{"compound": "WF6 adsorbed on hydroxylated bixbyite Y2O3(111), with 3.1 bridging OH per nm²", "system": "coverage 0.52 per nm², intact", "method": "r2SCAN+rVV10", "remark": "a bond of the surface opens", "shortest bond length between an F atom of the adsorbate and an Y atom of the surface [Å]": 2.37, "shortest bond length between an W atom of the adsorbate and an O atom of the surface [Å]": 1.74, "maximum adsorption-induced W–F bond length change [Å]": 0.255}